Computed values

Compound  Space group  Case  Method  Remark  Result
orthorhombic Cs2HgBr  Cmcm, #63  -  BEEF-vdW  doubtful  density of states N(E) averaged over approximately EF ± 0.2 eV 0.545 states/eV per atom
cubic NbMn4Pb  F-43m, #216  -  rSCAN  -  density of states N(E) averaged over approximately EF ± 0.2 eV 0.483 states/eV per atom; spin polarization ratio near the Fermi energy -82.72 %; maximum spin magnetic moment on a single atom 3.734 μ_B
tetragonal ordered Mg0.5Zn0.5Sr  P4/mmm, #123  -  PBEsol+SOC  -  density of states N(E) averaged over approximately EF ± 0.2 eV 0.717 states/eV per atom; Fermi velocity averaged over the Fermi surface 4.036 10⁵ m/s
tetragonal In2Ag2SnSb  P4mm, #99  -  r2SCAN meta-GGA  -  density of states N(E) averaged over approximately EF ± 0.2 eV 0.342 states/eV per atom
hexagonal Ta2V3N5  P-6m2, #187  -  r2SCAN meta-GGA  -  density of states N(E) averaged over approximately EF ± 0.2 eV 0.075 states/eV per atom
rhombohedral In2Al3AsBi4  R3m, #160  at the lattice parameters of In2Al3AsSb4  r2SCAN+SOC  -  density of states N(E) averaged over approximately EF ± 0.2 eV 0.065 states/eV per atom
orthorhombic Nb3Cu  Cmmm, #65  at the lattice parameters of Nb3Pd  rev-vdW-DF2  -  density of states N(E) averaged over approximately EF ± 0.2 eV 0.865 states/eV per atom; Fermi velocity averaged over the Fermi surface 4.115 10⁵ m/s
tetragonal TiNb2Al2  P4/mbm, #127  at the lattice parameters of TiMo2Al2  AM05  -  density of states N(E) averaged over approximately EF ± 0.2 eV 0.729 states/eV per atom
hexagonal Zr4AuGaN2  P-6m2, #187  -  WC  -  density of states N(E) averaged over approximately EF ± 0.2 eV 0.506 states/eV per atom
BaMgAuAg  R3m  -  LAK  -  density of states N(E) averaged over approximately EF ± 0.2 eV 0.498 states/eV per atom; Fermi velocity averaged over the Fermi surface 6.339 10⁵ m/s
trigonal Hf2Ti2O  P-3m1, #164  -  TPSS  -  density of states N(E) averaged over approximately EF ± 0.2 eV 0.841 states/eV per atom
tetragonal TaAgCo2  P4/mmm, #123  -  OFR2  doubtful: the average over energy may be far from the value at the Fermi level itself, and can even change the other way  density of states N(E) averaged over approximately EF ± 0.2 eV 0.436 states/eV per atom
MgLaCu2  Fm-3m  +1.2% biaxial strain in the (111) plane  HSE06 hybrid DFT  -  density of states N(E) averaged over approximately EF ± 0.2 eV 0.707 states/eV per atom; Fermi velocity averaged over the Fermi surface 4.686 10⁵ m/s; mean in-plane stress σ∥ (positive = tensile) 0.241 GPa
tetragonal BaPt2Ga2  I4/mmm, #139  -  vdW-DF2  -  density of states N(E) averaged over approximately EF ± 0.2 eV 0.535 states/eV per atom
RhIn2  I4/mcm  -  WC  doubtful  density of states N(E) averaged over approximately EF ± 0.2 eV 0.530 states/eV per atom
orthorhombic ordered Hf0.75Ti0.25Ir  Imm2, #44  ε_biax = -1.5% in the (100) plane  DFT (PBEsol)  -  density of states N(E) averaged over approximately EF ± 0.2 eV 0.725 states/eV per atom; strain-induced change in total energy 9.788 meV atom⁻¹; mean in-plane stress σ∥ (positive = tensile) -6.166 GPa
orthorhombic CuSi  Immm, #71  -  r2SCAN+rVV10  -  density of states N(E) averaged over approximately EF ± 0.2 eV 0.241 states/eV per atom; Fermi velocity averaged over the Fermi surface 8.619 10⁵ m/s
IrAg3  Pm-3m  -  vdW-DF-cx  doubtful  density of states N(E) averaged over approximately EF ± 0.2 eV 0.784 states/eV per atom; Fermi velocity averaged over the Fermi surface 4.232 10⁵ m/s
rhombohedral Ti2PdAl3  R-3m, #166  -  HSE06 hybrid DFT  -  density of states N(E) averaged over approximately EF ± 0.2 eV 0.344 states/eV per atom; spin polarization ratio near the Fermi energy -11.36 %; maximum spin magnetic moment on a single atom 1.098 μ_B
trigonal BaPtBiO6  P312, #149  [11-20] axis strained uniaxially by -0.5%  MS2  -  density of states N(E) averaged over approximately EF ± 0.2 eV 0.880 states/eV per atom
Ta2Se3  P21/m  -  r2SCAN meta-GGA  -  density of states N(E) averaged over approximately EF ± 0.2 eV 0.398 states/eV per atom
tetragonal SrScSb  I4/mmm, #139  -  PBEsol+SOC  -  density of states N(E) averaged over approximately EF ± 0.2 eV 1.301 states/eV per atom
hexagonal Zr3Ir2AgAl3  P-62m, #189  -  r2SCAN meta-GGA  -  density of states N(E) averaged over approximately EF ± 0.2 eV 0.247 states/eV per atom
TiSTe  P-6m2  -  HSE06+D3(BJ)  -  density of states N(E) averaged over approximately EF ± 0.2 eV 0.426 states/eV per atom; spin polarization ratio near the Fermi energy 14.46 %; maximum spin magnetic moment on a single atom 0.089 μ_B